an extra S atom in amorphous Ti35Al15N50, mean over cells, without zero-point energy / PBEsol on rescaled r2SCAN geometries (remark: not checked against measurements; a site's energy may be too low, if the glass itself settled; the glass itself settled at a saddle, which makes this unsure; a most stable site has a host atom moved to another place, and a lower one may have been missed; an unconverged hop may be higher; the glass itself settled at a site, which makes this unsure; one hop may have a higher saddle; for H in metallic glasses such barriers are mostly above the measured ones; a learned potential made the glass) / diffusion barrier: 4.41 eV
reaction cyclo[CH2CH2CHCHCH]* → CpH* + H* on Al/Cu-terminated θ-CuAl2(101) / harmonic transition-state theory on optB88-vdW//rev-vdW-DF2 (remark: the same calculation in rev-vdW-DF2 missed its lab check on barriers) / lg(k_fwd/s⁻¹) at 200 °C: 5.8 / lg(k_fwd/s⁻¹) at 300 °C: 7.1 / lg(k_fwd/s⁻¹) at 400 °C: 8.1 / lg(k_rev/s⁻¹) at 300 °C, site-normalised, unit coverages: 10.1
an O vacancy near the interface of SiO2 on Si(001), 0.0 Å into the Si from interface 1, total charge 0, reaction: Si-Si + NH3 → Si-NH2 + H-Si / HSE06 (remark: one path at one site in one model; the bonds that change differ from those named; may include a change elsewhere in the stack; more than one step, with one saddle converged; not checked against measurements) / transition-state energy relative to the isolated neutral site and gas-phase NH3: 1.92 eV
alpha-alumina in #167, Hf substitutional on Al next to a Mg substitutional on Al, charge -1, spin 1/2, about C3 symmetry, nucleus: Al with 6 O at 1.86 to 1.99 Å, 3.73 Å from the atom with the most spin / DD-PBE0 on HSE06 geometries / ²⁷Al quadrupolar coupling constant: 2.76 MHz / net spin within the atom's Voronoi cell: 0.012 electrons
a-In-Zn-O (cation ratio In:Zn = 1:2), Zn atom (bonded to 4 O; 3.05 Å from the defect) at an O vacancy holding one H (charge -1; as H on metal; the missing O was bonded to 2 In and 2 Zn; nearest metals In at 1.9 Å, Zn at 2.1 Å, Zn at 2.1 Å, In at 2.2 Å and Zn at 3.5 Å) / LAK on r2SCAN geometries (remark: such values missed their lab check; a learned potential made the glass; it may ionize in a larger cell; metals trap two of the electrons, and in HSE06 such forms are almost never as stable as charge +1) / zinc-67 quadrupolar coupling C_Q: 25.0 MHz
Bi diffusion along the Cu(111)/N-terminated WC-type TaN(0001) coincidence interface, near-coincidence 4:3 cell, rotated through 30°, TaN layer under -0.6% and -0.6% in-plane strain / PBEsol (remark: the same calculation in r2SCAN missed its lab check; an idealized interface) / diffusion barrier of the Bi_CuV_Cu pair along [-101]: 1.25 eV / diffusion barrier of the Bi_CuV_Cu pair along [1-21]: 1.25 eV
H–Ge(100)(2×1) with one Ge–H bond per dimer atom, C atom (in C4H13N2Si; bonded to 3 H and N; one of 4 alike) of the adsorbed product of the step Ge-H* + SiH(NMe2)3 → Ge-SiH(NMe2)2* + HNMe2, adsorbed at a surface density of 0.78 × 10¹⁴ per cm² / PBEsol ΔSCF on r2SCAN+rVV10 geometries (remark: not checked against measurements; the product may have lower forms) / C 1s XPS chemical shift vs. gas-phase SiH[N(CH3)2]3 (C bonded to 3 H and N): -1.19 eV
the reaction Si2Cl6* → 2 SiCl3* on Si-terminated tetragonal MoSi2(112) precovered with 6.5 Cl per nm², 1.24 nm² cell / optB88-vdW//rev-vdW-DF2 (remark: the same calculation in rev-vdW-DF2 missed its lab check on clean surfaces' barriers; the surface itself rearranges; the layer rearranges into a higher form than its reference, and a lower one may exist; may include a further rebuilding of the surface; a lower path, on which other bonds change too, may exist) / transition-state energy relative to the adsorbed reactant: 3.61 eV / saddle-point energy with respect to the gaseous reactant: 2.89 eV
non-crystalline In–Ga–Zn oxide with [In]:[Ga]:[Zn] = 4:1:1, O atom (bonded to 2 In, 1 Ga and 1 Zn; 3.99 Å from the defect) at interstitial H (charge -1; as a hydroxyl; nearest metals Zn at 2.5 Å, In at 2.5 Å, In at 2.7 Å, In at 2.8 Å and In at 3.0 Å) / r²SCAN (remark: such values missed their lab check; a learned potential made the glass; metals trap two of the electrons, and in HSE06 such forms are almost never as stable as charge +1; includes a lasting rearrangement of the glass) / NQCC C_Q for ¹⁷O: -2.35 MHz / quadrupole asymmetry parameter η: 0.34
amorphous In-Ga-Zn oxide (In:Ga:Zn = 1:2:1), O atom (bonded to 2 Ga and 1 Zn; 3.17 Å from the defect) at an O vacancy (charge 0; the missing O was bonded to 1 In and 2 Ga; nearest metals Ga at 1.6 Å, Ga at 1.6 Å, In at 2.9 Å, Ga at 3.1 Å and Zn at 3.1 Å) / r²SCAN (remark: such values missed their lab check; a learned potential made the glass) / NQCC C_Q for ¹⁷O: -4.83 MHz / quadrupole asymmetry parameter η: 0.84
a-HfO2 on a-InGa3Zn2O8, O atom (bonded to 1 H at 0.97 Å and 1 Ga at 1.88 Å with an angle of 107°; bonded to the added H; 6.2 Å into the amorphous InGa3Zn2O8 from the interface) at an O vacancy with added 2 H (charge +4; 6.2 Å into the amorphous InGa3Zn2O8 from the interface) in a stack / HSE06 ΔSCF (remark: atoms' shifts narrowly missed their lab check; one small model of the interface; includes a wider rearrangement of the stack; atoms move off their sites; the passivant doesn't stay bonded at the defect) / O 1s BE shift (reference: mean peak position inside the amorphous InGa3Zn2O8, defect absent): 1.26 eV
amorphous In-Ga-Zn oxide (In:Ga:Zn = 1:3:2), O atom (of a hydroxyl; neighbours Ga at 1.95 Å (which has 4 O), Zn at 2.00 Å (5 O), Zn at 2.22 Å (4 O); H at 1.003 Å; 1.0 Å from the defect) at interstitial H (charge +1; as a hydroxyl; nearest metals Ga at 2.3 Å, Zn at 2.4 Å, Zn at 2.5 Å, Zn at 2.7 Å and Ga at 2.9 Å) / r²SCAN (remark: not checked against measurements; a learned potential made the glass; includes a lasting rearrangement of the glass; without the cell's charged background, about 0.2 eV higher per unit of positive charge; with the core hole its sign may differ) / O 1s binding energy shift in the initial-state approximation, relative to the O mean in the pristine film: 1.25 eV / initial-state ΔBE(O 1s) vs. the same atom without the defect: 0.95 eV
V_O defect in the interface region of a-La2O3 on a-SiO2, 1.2 Å into the amorphous SiO2 from interface 1, total charge 0, reaction: Si-Si + H2O → Si-OH + H-Si / RPBE (remark: one path at one site in one model; a route with other bond changes is lower; not checked against measurements) / activation energy of the reverse reaction: 2.67 eV
polar orthorhombic (Pca21) Hf0.25Zr0.75O2 with Ba on 3.12% of the cation sites and compensating vacancies on 1.56% of the O sites, zero stress, one Zr24Hf7BaO63 special quasirandom structure (SQS) / r²SCAN (remark: not checked against measurements) / calculated Eg (counting any defect levels): 4.2 eV
clean (101)-oriented anatase-type TiO2 surface, N atom (bonded to 2 C and Si, and to Ti of the surface) of intact adsorbed SiMe3(NMe2), adsorbed at a surface density of 0.86 × 10¹⁴ per cm² / r2SCAN+rVV10 / length of the N–C bond: 1.49 Å / length of the N–Si bond: 1.82 Å / N–Ti bond length to the surface: 2.39 Å / vertical position with respect to the top non-H surface atom prior to adsorption: 1.7 Å
Al4Sb3As in P-43m, Nb on Al's site, an ordered alloy, in the growth that favours it most, with chemical potentials relative to the elements of -0.81 eV for Nb and -0.37 eV for Al / r2SCAN+rVV10 with HSE06 band edges (remark: the defect may not keep this charge in a larger cell; not checked against measurements) / formation energy (charge -2, Fermi level at VBM): 6.22 eV
monolayer MoS2, with one top S in 16 missing, reaction ZnEt2 → ZnEt* + Et* (dissociative adsorption), 1.40 nm² surface cell / rev-vdW-DF2//r2SCAN+rVV10 (remark: r2SCAN+rVV10 missed its lab check on barriers) / activation energy from the adsorbed state: 1.18 eV / ETS − E(separated reactants): 0.64 eV / overall energy barrier (largest rise from any state to a later one): 1.19 eV
W_Co substitutional defect at the Σ3 (112)/[1-10] symmetric tilt GB in fluorite CoSi2, solute coverage of 2.89 nm⁻² / r2SCAN + Landauer transport (remark: this method missed its lab check on pure metals' clean boundaries; the solute changed the boundary's structure; may not be converged) / ΔRA relative to the clean boundary: 1.11 fΩ m² / specific resistance: 2.82 fΩ m² / R̄: 69.6 % / area-normalized Landauer conductance: 0.2467 ×10¹⁵ S/m²
zinc-blende GaSb in F-43m, Be on Ga's site next to Ga on Sb's site, charge -1, C3v symmetry / r²SCAN / mean Be–Sb distance over 3 neighbors of the defect Be atom in a 64-site cell with one k-point: 2.416 Å / net integrated spin magnetization: 0 μB
gaseous Mo(NCMe), name: (acetonitrile)molybdenum / r2SCAN-D4//ωB97X-D3(BJ) (remark: not checked against measurements; a ground state's spin is unsure; the ion may have a lower form) / adiabatic electron affinity (AEA): 0.67 eV
GaF3(01-12) with a single GaF3 unit added, reaction Ga(C2H5)* + F* + C2H6(g) → Ga(C2H5)2* + HF(g) at the added Ga atom (originally bonded to 6 F), 2.01 nm² surface cell / rev-vdW-DF2//r2SCAN+rVV10 (remark: not checked against measurements) / reaction energy of the ligand's uptake: 1.02 eV
InGaZnO4 in P2/m, Sn on In's site next to interstitial O, with its cations ordered, on the In site with 6 O neighbours at a mean 2.19 Å, net spin 1 μB at charge 0 and 0 μB at charge -1 / HSE06 (remark: one charge is never the lowest (negative U); it has rearranged away from the named sites; the pair isn't bound at some charges) / mass-weighted atomic displacement between the relaxed 0 and -1 charge states: 7.45 amu^½ Å / max. atomic displacement, 0/-1: 0.96 Å
HfZrO4 (HZO) in #7, Si substitutional on Hf next to a missing O atom, polar orthorhombic phase, Hf and Zr in alternate (001) planes, charge -2, at a 3-fold site of O, C1 symmetry, atom: the defect's Si, with 2 O, 1 Zr and 1 Hf as neighbours / HSE06 at r2SCAN's lattice / highest single-atom vibrational wavenumber with all other atoms frozen: 475 1/cm
Al(C2H5)2F adsorbed on Al-terminated D023-ZrAl3(110) / detailed balance with unit sticking on RPBE//rev-vdW-DF2 (remark: the same calculation in rev-vdW-DF2 missed its lab check on binding energies; some starts fell apart, so it may be short-lived) / log10(k_des/s⁻¹) at 200 °C: 11.5 / log10(k_des/s⁻¹) at 300 °C: 12.7 / log10(k_des/s⁻¹) at 400 °C: 13.5
perovskite-type SrTiO3 co-doped on the Ti sublattice with 1 In and 1 Nb per 8 formula units, most stable configuration found, fully relaxed, P1 symmetry, pseudocubic a ≤ b ≤ c, clamped single-domain values at 0 K / r2SCAN+rVV10 with PBEsol's Born charges and ε∞ (remark: this method missed its lab check; functionals disagree over twofold along one direction; the cell is polar, so this may be a frozen ferroelectric's response; omits the quantum motion that keeps real SrTiO3 non-polar) / mean zero-frequency dielectric permittivity ε(0): 150 / εa(0): 193 / static κ along the b axis: 66.0 / static permittivity parallel to the c axis: 192
solid Fe(C12H28N2)Cl2 (C12H28N2 has SMILES CN(CCN(C)C(C)(C)C)C(C)(C)C), molecular crystal, space group C2/c, Z = 2 in the primitive cell / PBE0-D4//rev-vdW-DF2 (remark: the same calculation in rev-vdW-DF2 missed its lab check on differences between like compounds) / sublimation energy at 0 K without ZPE: 133.1 kJ mol⁻¹ / heat of sublimation at 298 K (approximated as static energy − 2RT): 128.1 kJ mol⁻¹ / dispersion component (D4) of the static energy of sublimation: 102.1 kJ mol⁻¹
a bilayer of HfSSe (S-Hf-Se from the bottom) on GaSe in AbbA AbC stacking, sites lettered from the bottom, anions in capitals, strained to a common lattice / HSE06-D3(BJ) on r2SCAN+rVV10 geometries (remark: not checked against measurements; sensitive to the layer spacing, which this method didn't relax) / relative energy (AbbA BcA stacking taken as zero): 107.16 meV per unit cell
monoclinic hafnium oxide, Sc substitutional on Hf next to a Zr substitutional on Hf, charge +1, spin 1, about C1 symmetry, nucleus: Sc with 7 O at 2.11 to 2.21 Å, part of the defect, 2.16 Å from the atom with the most spin / r2SCAN on HSE06 geometries / net spin within the atom's Voronoi cell: -0.018 electrons
SiH2Cl2 adsorbate on the W-terminated face of bare WC(0001), non-dissociative adsorption, θ = 1.14 nm⁻² / r2SCAN+rVV10 (remark: at best metastable, as a reacted form is lower in r2SCAN+rVV10) / surface distortion energy: 0.11 eV / adsorbate contribution to the deformation energy: 2.00 eV / interaction energy of adsorbate and substrate frozen in their adsorbed geometries: -5.10 eV / adsorption energy contribution from nonlocal vdW correlation: -0.46 eV / ΔE_ZPE on adsorption: -0.02 eV / maximum harmonic frequency of the adsorbate: 1624 1/cm
[Ga(C2H4NO2)2(H2O)2]⁺(aq) + C2H4NO2⁻(aq) ⇌ [Ga(C2H4NO2)3](aq) + 2 H2O, ligand, in any protonation state: glycinate / PBE0-D3(BJ)/SMD//B3LYP-D4 with 12 explicit outer waters (remark: the same calculation in ωB97M-V/SMD missed its lab check; the method's mean absolute error on like measurements is 3.3 log units) / log K for binding at 25 °C: 9.7
clean Pt(111) surface, Co atom (in C5H5Co; bonded to 5 C, and to 3 Pt of the surface) of the adsorbed product of the step Co(C5H5)(CO)* → Co(C5H5)* + CO* (earlier: CoCp(CO)2 dissociates at its bond to CO), adsorbed at a surface density of 0.94 × 10¹⁴ per cm² / r2SCAN ΔSCF on r2SCAN+rVV10 geometries (remark: its lab check passed, but had no case like this; the program warned about the relaxation's electronic state; its calibration, in a metal, may not carry over; the product may have lower forms; less sure for a transition metal in a compound) / binding energy of the Co 2p3/2 photoemission line (zero at the Fermi level, calibrated using one measured line): 778.43 eV
reaction CoCp(CO)2* → Co(cyclo[CCHCHCHCH])(CO)2* + H* on Co/Si-terminated CoSi(100) precovered with 6.4 Cl per nm², surface cell area 1.56 nm² / RPBE//rev-vdW-DF2 (remark: the surface itself rearranges; the layer rearranges into a higher form than its reference, and a lower one may exist; the reactant is unbound in this method, so this means little) / transition-state energy relative to the adsorbed reactant: 1.02 eV